Within r2SCAN, BaCu<sub>2</sub>Mg [P6<sub>3</sub>/mmc] is found to have an Im ε<sub>inter</sub> at ħω = 3 eV of 6.3 and an Im ε<sub>inter</sub> at ħω = 5 eV of 3.1.

Nb2Rh2InSb [I-42d] was studied in r2SCAN shifted to the HSE06 gap, where its calculated onset–gap separation (E<sub>onset</sub> − E<sub>gap</sub>) equals 0.32 eV, its threshold energy for direct absorption of 10 per micrometer equals 1.75 eV, its direct-transition absorption coefficient α(589 nm) equals 34 per μm and its ideal solar cell efficiency for a 0.5 μm thick absorber with direct absorption only equals 23.9 %.

CdF<sub>6</sub>Rb<sub>2</sub>Sr [Fm-3m] was studied in r2SCAN shifted to the HSE06 gap, where its threshold energy for direct absorption of 10 per micrometer equals 8.34 eV, its direct-transition absorption coefficient α(589 nm) equals 0.00 per μm and its ideal solar cell efficiency for a 0.5 μm thick absorber with direct absorption only equals 0.0 %.

CuF<sub>6</sub>Na<sub>2</sub>Zn [P2<sub>1</sub>/c] was studied in r2SCAN+U, where its average volume of sodium atoms by Bader partitioning equals 8.1 Å³, its average volume of copper atoms by Bader partitioning equals 8.7 Å³, its average volume of zinc atoms by Bader partitioning equals 8.4 Å³ and its average volume of fluorine atoms by Bader partitioning equals 13.7 Å³.